Simulation summary

Si(100)-(2×1), with one NH2 and one H on each dimer, and every NH2 on the same side of the row, recoil ejection of NH2 from the surface, 4.814 eV center-of-mass recoil of NH₂ along the outward normal, with its N atom 0.61 Å below the highest atom and 1 N-Si bond to the substrate, cell area 1.18 nm², T = 0 K, one trajectory by r²SCAN molecular dynamics -> net spin moment inside the atomic spheres of the NH₂ at 7.41 fs 0.00 Bohr magnetons, net spin moment inside the atomic spheres of the NH₂ at 16.19 fs 0.00 Bohr magnetons, net spin moment inside the atomic spheres of the NH₂ at 28.19 fs 0.44 Bohr magnetons, net spin moment inside the atomic spheres of the NH₂ at 46.19 fs 0.56 Bohr magnetons